Calculated properties

Within PBEsol, Na2AgSbO4 (P2/c) is found to have a net moment of 0.0 μB per atom. Within HSE06, RbPaSb2 (R-3m) is found to have a calculated least direct gap of 1.62 eV and a calculated band gap with spin-orbit coupling of 1.14 eV. Within r2SCAN+rVV10, Zn5In4Ga4S17 (I-4) is found to have a bulk modulus of 47 GPa. Within PBEsol, Cu16CdGa15Se16S15At (P1) is found to have an energy of formation of -0.5 eV per atom. Within HSE06, LiZnAlSb2 (P-4m2) is found to have a net moment of 0.0 μB per atom. Co2FeN3(0 1 0) (Imm2) was studied in r2SCAN, where its surface energy equals 1.4 J/m². Within HSE06+D3, TlIn11Si12Se36 (P321) is found to have a volume of 24 Å³ per atom. Within PBEsol, Rh6GeSiAs2 (Amm2) is found to have a shear modulus of 70 GPa and a Young's modulus of 187 GPa. N(S) in GeS2 (P42/nmc) was studied in r2SCAN+rVV10, against HSE06's band edges, where its defect's deepest level, from the nearer band edge equals 0.97 eV and its height of N's acceptor level above the valence-band top equals 0.97 eV. Within r2SCAN+rVV10, NdAgCl4 (P4/nbm) is found to have an energy of formation of -2.0 eV per atom. Within r2SCAN+rVV10, Rb4K4Hg3CdTe4 (P4mm) is found to have a volume of 36 Å³ per atom. CsErS2 (P63/mmc) was studied in r2SCAN, where its electronic permittivity by r2SCAN equals 4.68. SrAl2S4 (Fddd) was studied in r2SCAN+U ΔSCF, scaled to measurement, where its energy of Ce³⁺'s lowest 4f-5d absorption equals 3.10 eV and its energy of Ce³⁺'s 5d-4f emission equals 3.01 eV. Within r2SCAN+rVV10, Cd14GeTe16 (Pmm2) is found to have a bulk modulus of 37 GPa. Ca2GeO4 (Pnma) was studied in derived from HSE06, and from the study of self-trapping (r2SCAN, with the carrier's self-interaction removed), where its calculated band gap less the depth of the self-trapped hole's level equals 3.42 eV. Within r2SCAN, MgAl6SiP8 (Pm) is found to have a net moment of 0.0 μB per atom.